Simulation summary

## hydroxylated wz-ZnO(0001) with 5.6 OH per nm² in bridging positions, band of the skeletal bend at Mo bonded to Cl and four O (mixed with the Zn-O stretch of OH bonded to Mo and Zn; the lower in wavenumber of 2 such; one mode per cell) at the reacting site after the step O-H* + MoO2Cl2 → O-MoO2Cl* + HCl, simulation cell of 1.1 nm²
rev-vdW-DF2 results
remark: such values missed their lab check in r2SCAN+rVV10; the slab has an unscreened polarization field; the product may have lower forms
harmonic vibrational wavenumber ν̃: 336 cm^-1

## (101)-oriented alpha-cristobalite SiO2 with 4.9 Q3 Si-OH surface sites per nm², band of the Si-O stretch of OH bonded to Si (mixed with the motion of the slab's own bonds; the lower in wavenumber of 2 such; one mode per cell) at the reacting site after the step O-H* + HfCl4 → O-HfCl3* + HCl, simulation cell of 1.6 nm²
rev-vdW-DF2 results
remark: such values missed their lab check in r2SCAN+rVV10; the product may have lower forms
harmonic vibrational wavenumber ν̃: 903 cm^-1

## 2H-WSe2, complex of a H interstitial and a N-for-Se substitution, 2H polytype, at the measured lattice, charge 0, C3v symmetry, local vibrational mode: the 2nd highest of 5, a bend or wag of H across its bond to N, 2-fold degenerate
DFT-PBEsol results
ω_harm: 870 cm^-1

## 3C-SiC in F-43m, interstitial H, 3C polytype, charge +1, Cs symmetry, local vibrational mode: the 2nd highest of 2, a bend or wag of H across its bond to C
RPBE at r2SCAN's lattice results
ω_harm: 923 cm^-1